## Pd3Ni2Co2Fe (Pm)
PBE results
remark: doubtful: it includes the strain energy of another functional's geometry
formation energy referenced to the Pm phases of FeCo2Ni5 and FeCo2Pd5: 28.28 meV/atom